- BiSbSe2Te [#160]: MS2 (remark: doubtful: it includes the strain energy of another functional's geometry) formation energy -0.22 eV/atom